First-principles data

gaseous GeMe(vinyl) (name: methyl(vinyl)germanium) was studied in ωB97M-V//ωB97X-D3(BJ) (remark: not checked against measurements), where its vertical ionization potential equals 8.28 eV, its adiabatic ionization energy (AIE) equals 7.84 eV, its vertical electron affinity (VEA) equals 0.54 eV, its adiabatic electron affinity (AEA) equals 0.70 eV and its VDE (anion) equals 0.78 eV.